Relaxed structures from a DFT study of interstitial O near the interface of SiO2 on Si(111)

They can include metastable forms and reference structures, such as a clean host or a free molecule. Learned potentials proposed many of the starting structures, and made any amorphous part.

A periodic cell (H12O171Si364, charge -1, net moment 1 μB), relaxed in HSE06:
547
Lattice="11.5491 13.3358 0 -11.5491 13.3358 0 -0.2515 0.7446 30.4363" pbc="T T T"
Si -2.007 3.621 0.553
Si -2.006 16.956 0.561
Si -0.111 0.282 0.702
Si 0.029 6.901 0.735
Si 3.755 6.939 0.746
Si -5.938 10.336 0.707
Si -1.961 10.26 0.683
Si 1.852 10.279 0.74
Si 5.601 10.332 0.695
Si -3.936 13.54 0.666
Si 7.607 13.545 0.651
Si -0.106 13.619 0.709
Si 0.023 20.237 0.734
Si 3.757 20.268 0.744
Si -1.97 23.594 0.672
Si 1.852 23.614 0.733
Si 1.956 3.452 0.755
Si -7.772 13.725 0.802
Si 3.776 13.73 0.797
Si 1.953 16.792 0.757
Si -5.87 16.935 0.834
Si 5.674 16.937 0.834
Si -3.929 6.856 0.856
Si -3.931 20.193 0.854
Si -0.091 2.508 1.444
Si -3.954 9.169 1.365
Si 7.588 9.17 1.36
Si -9.701 12.521 1.449
Si -3.896 15.8 1.408
Si 7.65 15.803 1.401
Si 1.899 5.722 1.488
Si -1.935 5.803 1.484
Si -0.055 9.137 1.498
Si -7.794 9.154 1.526
Si 3.753 9.156 1.536
Si -5.873 12.526 1.518
Si -2.003 12.473 1.487
Si 1.851 12.523 1.454
Si 5.674 12.525 1.505
Si 9.539 12.472 1.474
Si -0.09 15.844 1.452
Si -1.939 19.139 1.486
Si 1.895 19.06 1.487
Si -0.059 22.475 1.489
Si -5.885 19.156 1.586
Si 5.665 19.155 1.589
Si -7.724 15.84 1.762
Si 3.82 15.841 1.764
Si -0.076 2.496 3.819
Si -1.961 5.801 3.839
Si -0.07 9.141 3.847
Si -3.929 9.158 3.763
Si 7.617 9.16 3.758
Si -9.701 12.499 3.818
Si -1.999 12.48 3.841
Si 1.849 12.499 3.824
Si 9.547 12.481 3.829
Si -3.896 15.807 3.794
Si -0.077 15.831 3.826
Si 7.648 15.81 3.787
Si -1.962 19.137 3.84
Si -0.072 22.478 3.838
Si 1.875 5.777 3.851
Si -7.774 9.152 3.87
Si 3.777 9.154 3.877
Si -5.855 12.498 3.868
Si 5.692 12.499 3.859
Si 1.872 19.112 3.85
Si -5.861 19.159 3.916
Si 5.686 19.159 3.917
Si -7.75 15.827 4.048
Si 3.791 15.825 4.05
Si -3.905 4.699 4.6
Si -0.055 4.698 4.648
Si -2.01 8.04 4.599
Si 1.854 8.016 4.619
Si -5.834 8.06 4.636
Si 5.717 8.06 4.637
Si -7.785 11.383 4.637
Si -3.924 11.363 4.611
Si -0.069 11.373 4.617
Si 3.765 11.385 4.64
Si 7.622 11.366 4.604
Si -1.988 14.705 4.623
Si 9.559 14.707 4.608
Si -3.904 18.033 4.602
Si -2.011 21.377 4.593
Si 1.851 21.352 4.613
Si -0.071 24.709 4.607
Si 3.783 4.724 4.729
Si -9.716 14.704 4.654
Si -5.797 14.704 4.677
Si 1.826 14.701 4.666
Si 5.746 14.704 4.671
Si -0.057 18.033 4.652
Si 3.779 18.059 4.729
Si -3.907 4.708 6.958
Si -0.058 4.706 6.995
Si -2.001 8.039 6.97
Si 1.859 8.029 6.972
Si -5.835 8.053 6.99
Si 5.718 8.055 6.991
Si -7.778 11.377 6.995
Si -3.915 11.36 6.971
Si -0.072 11.372 6.974
Si 3.773 11.38 6.998
Si 7.632 11.365 6.965
Si -9.704 14.703 7.004
Si -5.811 14.699 7.017
Si -1.988 14.704 6.985
Si 1.834 14.698 7.019
Si 5.729 14.701 7.012
Si 9.557 14.709 6.966
Si -3.903 18.042 6.961
Si -0.061 18.04 7
Si -2.002 21.376 6.963
Si 1.853 21.363 6.966
Si -0.074 24.709 6.962
Si 3.787 4.718 7.053
Si 3.781 18.052 7.053
Si -1.991 3.597 7.749
Si 1.84 23.585 7.75
Si -0.078 0.255 7.763
Si 1.857 3.593 7.786
Si -3.919 6.928 7.771
Si -0.067 6.934 7.763
Si 3.79 6.947 7.783
Si -5.843 10.272 7.774
Si -1.99 10.258 7.77
Si 1.844 10.251 7.757
Si 5.708 10.274 7.776
Si -7.759 13.603 7.777
Si -3.897 13.573 7.778
Si -0.083 13.579 7.8
Si 3.781 13.603 7.784
Si 7.647 13.582 7.763
Si -5.816 16.932 7.764
Si -1.99 16.931 7.763
Si 1.852 16.926 7.793
Si 5.728 16.933 7.762
Si -3.916 20.261 7.77
Si -0.072 20.27 7.762
Si 3.784 20.281 7.777
Si -1.992 23.596 7.76
Si -0.073 0.259 10.109
Si -1.99 3.605 10.096
Si 1.862 3.599 10.129
Si -3.921 6.932 10.136
Si -0.054 6.936 10.121
Si 3.792 6.938 10.128
Si 1.839 10.244 10.11
Si -5.843 10.267 10.129
Si -1.986 10.261 10.136
Si 5.711 10.272 10.131
Si -7.757 13.603 10.138
Si -3.904 13.569 10.127
Si 3.78 13.604 10.146
Si 7.639 13.585 10.108
Si -5.808 16.931 10.105
Si -1.989 16.938 10.113
Si 1.855 16.929 10.137
Si 5.735 16.933 10.104
Si -3.918 20.266 10.133
Si -0.063 20.274 10.122
Si 3.782 20.269 10.121
Si -1.988 23.603 10.123
Si 1.83 23.578 10.102
Si -0.082 13.574 10.158
Si -0.077 2.489 10.873
Si -1.978 5.83 10.885
Si 1.874 5.82 10.913
Si -7.782 9.157 10.878
Si -3.911 9.162 10.916
Si 3.775 9.162 10.887
Si -9.695 12.466 10.859
Si -5.834 12.481 10.931
Si 1.857 12.454 10.906
Si 5.712 12.494 10.918
Si 9.557 12.495 10.907
Si -3.894 15.793 10.882
Si -0.08 15.814 10.893
Si 7.654 15.806 10.878
Si -7.738 15.851 10.883
Si 3.807 15.851 10.89
Si -5.846 19.14 10.912
Si 5.696 19.144 10.908
Si -1.981 19.166 10.904
Si 1.863 19.154 10.911
Si -3.907 22.494 10.913
Si -0.077 9.141 10.953
Si -2.005 12.47 10.971
Si -0.087 22.48 10.952
Si -0.072 2.496 13.213
Si -1.963 5.837 13.231
Si 3.769 9.168 13.226
Si -9.706 12.45 13.196
Si -3.88 15.788 13.226
Si -0.072 15.815 13.234
Si 7.669 15.805 13.223
Si -7.725 15.88 13.227
Si 3.822 15.877 13.236
Si 3.754 22.488 13.216
Si 1.887 5.82 13.272
Si -0.089 9.13 13.332
Si -3.91 9.165 13.276
Si 1.872 12.428 13.258
Si -5.839 12.479 13.295
Si -2.023 12.474 13.345
Si 5.712 12.497 13.275
Si 9.561 12.512 13.256
Si -5.854 19.134 13.27
Si 5.686 19.134 13.266
Si -1.969 19.183 13.257
Si 1.871 19.154 13.27
Si -3.911 22.5 13.271
Si -0.109 22.488 13.331
Si -9.655 14.708 13.819
Si 1.899 14.698 13.847
Si -3.884 4.702 13.925
Si -5.858 8.046 13.942
Si -3.885 18.018 13.931
Si -0.046 4.709 14.015
Si 5.689 8.045 13.952
Si -7.785 11.359 14.015
Si -5.829 14.731 14.01
Si 5.73 14.743 14.016
Si -0.055 18.035 14.021
Si 1.852 21.373 14.046
Si -2.034 8.017 14.132
Si 1.881 8.035 14.058
Si -0.088 11.365 14.088
Si 3.815 11.352 14.093
Si 7.649 11.393 14.051
Si -1.967 14.714 14.11
Si 9.585 14.732 14.089
Si -0.094 24.735 14.061
Si -3.95 11.352 14.179
Si -7.771 18.062 14.18
Si 3.765 18.067 14.174
Si -2.044 21.371 14.17
Si -9.626 14.681 16.099
Si 1.963 14.652 16.129
Si -3.882 17.895 16.238
Si 7.683 18.005 16.237
Si -5.878 8.041 16.258
Si 5.666 7.992 16.26
Si -5.85 14.7 16.349
Si -0.014 4.727 16.362
Si 1.893 8.034 16.411
Si -7.878 11.32 16.359
Si -0.113 11.331 16.449
Si 7.621 11.463 16.396
Si 5.723 14.761 16.36
Si -0.03 18.031 16.366
Si 1.834 21.385 16.397
Si -0.319 24.707 16.389
Si -2.082 7.949 16.529
Si 3.928 11.273 16.452
Si -1.927 14.711 16.498
Si 9.64 14.781 16.48
Si -4.007 11.319 16.595
Si -7.78 18.049 16.624
Si 3.752 18.081 16.616
Si -2.144 21.218 16.571
Si 3.842 13.541 17.029
Si -11.476 13.6 17.023
Si -7.774 13.556 17.006
Si 1.813 3.443 17.13
Si 1.874 10.269 17.121
Si -3.935 13.625 17.149
Si 0.094 13.598 17.055
Si 7.655 13.684 17.114
Si 1.815 16.769 17.14
Si 5.783 16.992 17.134
Si -4.156 20.01 17.119
Si 1.643 23.628 17.061
Si -1.931 3.699 17.21
Si -4.115 6.795 17.152
Si -0.04 6.939 17.159
Si -5.776 16.91 17.154
Si -1.935 16.976 17.223
Si -0.069 20.25 17.165
Si 3.838 7.016 17.327
Si -6.024 10.158 17.256
Si -2.046 10.168 17.307
Si 3.818 20.404 17.293
Si 5.853 9.956 17.537
Si -2.807 23.173 17.689
O 7.26 9.473 18.36
H -7.819 13.609 18.485
H 3.781 13.647 18.506
O -10.993 13.781 18.606
O 0.548 13.788 18.64
O 1.527 2.983 18.707
O -4.648 6.462 18.704
O 1.7 10.237 18.75
O 7.467 13.747 18.747
O 1.524 16.324 18.722
O 6.103 17.219 18.747
O -4.695 19.701 18.673
O 1.594 23.642 18.697
O -4.121 13.856 18.773
O -5.444 17.124 18.767
O -1.842 3.899 18.855
O 4.086 7.362 18.945
O -6.323 9.858 18.872
O 4.871 9.857 18.904
O -1.827 17.225 18.86
O 4.117 20.79 18.896
O -2.017 9.98 18.959
O -1.958 23.375 19.098
Si 0.107 6.826 19.492
Si -10.354 14.954 19.517
Si 1.194 14.966 19.541
Si 0.138 20.144 19.491
Si -5.021 18.432 19.637
Si 6.537 18.504 19.639
Si -7.041 8.744 19.836
H 1.154 5.862 19.899
Si 4.417 8.665 19.901
H 1.166 19.155 19.888
O -1.355 6.265 20.01
O -1.331 19.599 20.019
O 0.477 8.297 20.116
O -3.6 11.685 20.107
Si -3.534 13.291 20.147
O 0.587 21.601 20.096
Si 1.571 22.898 20.117
Si -2.059 4.806 20.188
Si 1.559 9.514 20.175
Si 8.027 13.275 20.166
Si -2.05 18.143 20.188
O 7.926 11.68 20.3
O -2.02 13.791 20.339
O 9.548 13.765 20.331
O -9.016 14.428 20.257
O 2.532 14.436 20.275
Si -2.671 10.393 20.375
O -3.643 18.191 20.447
O -3.65 4.877 20.452
O 3.107 22.549 20.488
Si -2.681 23.718 20.513
O 3.02 9.018 20.642
O 0.123 1.896 20.688
O 0.12 15.238 20.712
O -6.254 18.633 20.683
O 5.294 18.711 20.671
O -3.59 9.245 21.035
O -6.052 8.514 21.126
O 5.492 8.474 21.131
O 1.07 10.647 21.208
O -3.56 22.547 21.185
O 1.068 23.969 21.203
O 7.191 13.963 21.33
O -4.365 13.84 21.381
Si -0.922 14.233 21.427
Si 10.643 14.22 21.413
O -1.427 4.156 21.505
O -1.538 10.731 21.454
O -1.423 17.496 21.51
O -6.8 14.736 21.555
O 4.745 14.771 21.564
O -1.536 24.057 21.584
Si -8.398 14.803 21.691
Si 3.15 14.819 21.706
O -0.173 12.904 21.945
O -0.139 26.241 21.938
Si -4.859 9.16 22.036
Si -0.147 11.293 22.021
Si -0.121 24.631 22.047
Si 6.65 9.127 22.078
O -8.856 16.297 22.127
O 2.683 16.311 22.136
Si -6.38 18.807 22.283
Si 5.176 18.846 22.278
Si -5.528 14.223 22.387
Si 6.034 14.257 22.37
O 1.369 6.824 22.594
O -5.247 10.619 22.618
O 6.237 10.59 22.629
O -1.547 15.12 22.636
O 10.011 15.107 22.621
O 1.388 20.198 22.599
O -4.923 6.082 22.675
O -4.936 19.393 22.688
Si -1.136 3.335 22.848
O 3.923 6.413 22.75
O -8.912 13.779 22.845
O 3.935 19.782 22.767
O 2.639 13.795 22.862
Si -1.141 16.685 22.858
H 0.597 7.248 22.968
H 0.62 20.635 22.965
O -6.461 17.419 23.109
O 5.1 17.445 23.081
O 0.4 3.422 23.243
O 5.622 12.982 23.234
O -5.959 12.976 23.286
O 0.393 16.777 23.257
O -4.452 8.394 23.426
O -4.958 15.338 23.389
O 6.586 15.352 23.405
Si 1.964 3.388 23.514
Si 1.957 16.742 23.522
O -4.551 21.711 23.494
Si 2.536 6.338 23.604
O 0 10.842 23.552
Si 2.544 19.697 23.614
O 0.08 24.211 23.578
Si -5.502 11.571 23.889
Si 6.029 11.578 23.875
Si -4.526 6.887 23.999
Si -4.575 20.194 24.027
O -1.89 3.995 24.101
O 2.411 4.808 24.07
O -1.894 17.351 24.106
O 2.416 18.163 24.065
Si -5.572 16.593 24.168
Si 5.973 16.622 24.156
Si -9.283 14.046 24.405
Si 2.251 14.066 24.417
O -3.127 6.323 24.618
O -9.214 15.636 24.649
O -3.166 19.652 24.644
O -10.794 13.599 24.693
O 0.735 13.614 24.681
O 2.32 15.655 24.662
O -6.716 11.07 24.82
O 4.806 11.114 24.812
O -4.346 17.377 24.834
O 7.201 17.41 24.819
O -4.209 11.757 24.863
O 7.321 11.756 24.853
H -1.704 13.107 24.898
H 9.865 13.078 24.887
O 2.369 7.147 25.008
Si 0.714 10.591 24.963
O 2.291 10.903 24.959
O 2.373 20.492 25.025
Si 0.743 23.925 25
O 2.324 24.201 25.015
Si -2.914 4.758 25.053
Si -2.927 18.089 25.068
O -5.79 19.899 25.077
O 5.806 19.967 25.059
O 0.587 9.028 25.298
O 0.581 22.362 25.315
O -8.239 13.258 25.351
O 3.282 13.279 25.378
O -6.527 16.157 25.393
O 5.004 16.207 25.378
Si -7.985 11.683 25.607
Si 3.529 11.696 25.598
Si -0.447 13.068 25.641
Si -0.436 26.394 25.645
O 0.001 11.554 26.046
Si 1.469 7.936 26.091
Si 1.467 21.272 26.107
O 0.021 24.889 26.077
Si 7.525 11.981 26.445
Si -4.005 11.976 26.457
O -2.449 4.647 26.6
O -2.454 17.977 26.611
Si 5.736 19.616 26.642
Si -5.837 19.577 26.664
O 7.508 13.546 26.84
O -2.604 11.301 26.91
O 8.925 11.301 26.899
O -4.032 13.538 26.854
Si 5.082 16.602 26.94
O 0.34 7.135 26.958
O -0.588 13.962 26.967
O 10.949 13.971 26.955
Si -6.467 16.565 26.953
O 5.787 18.057 27.046
O 0.336 20.465 26.966
O -5.767 18.02 27.071
O -4.505 7.031 27.172
O 2.466 8.582 27.191
O -7.761 11.491 27.2
O 3.75 11.462 27.187
O -4.529 20.343 27.175
O 2.459 21.921 27.211
O 4.351 6.784 27.307
O -5.17 11.245 27.27
O 6.352 11.267 27.263
O 4.369 20.156 27.273
O -7.925 16.635 27.613
O 3.632 16.664 27.62
O 5.915 15.474 27.725
O -0.618 3.15 27.807
O -0.915 9.374 27.802
O -5.641 15.443 27.754
O -3.077 15.751 27.811
O 8.48 15.753 27.796
O -0.622 16.481 27.81
O -0.934 22.705 27.795
Si -2.13 3.711 27.884
O -9.991 15.101 27.943
O 1.566 15.117 27.936
Si -2.133 17.042 27.894
Si 3.755 8.085 28.029
O -6.673 9.245 28.037
O 4.882 9.232 28.005
Si -6.519 10.847 28.017
Si 5.007 10.837 27.999
Si -4.246 14.68 27.975
Si 7.299 14.693 27.956
Si 3.759 21.427 28.033
Si -0.04 1.657 28.052
O -2.075 7.053 28.098
Si -0.638 7.788 28.079
Si -2.233 10.274 28.099
Si -0.031 14.994 28.056
O -2.09 20.385 28.087
Si -0.653 21.121 28.075
Si -2.255 23.604 28.084
O -3.493 22.567 28.23
Si -3.57 7.63 28.304
O -3.471 9.238 28.257
Si -3.587 20.959 28.292
Si -8.869 15.958 28.718
Si 2.686 15.974 28.715
O -2.329 4.427 29.329
O -2.326 17.761 29.337
O 7.315 14.085 29.449
O -0.47 1.081 29.497
O 0.012 7.614 29.539
O 3.381 7.716 29.542
O -2.073 11.096 29.475
O 5.066 11.333 29.525
O -6.45 11.356 29.536
O -4.217 14.067 29.465
O -0.452 14.419 29.503
O -0.006 20.949 29.537
O 3.392 21.019 29.539
O -2.096 24.422 29.463
O 1.986 3.806 29.599
O -8.047 14.901 29.639
O 3.504 14.913 29.636
O 1.982 17.15 29.601
O -4.258 7.229 29.69
H 1.619 10.985 29.685
O -4.261 20.568 29.688
H 1.62 24.322 29.678
H -6.276 17.696 29.79
H 5.26 17.699 29.791
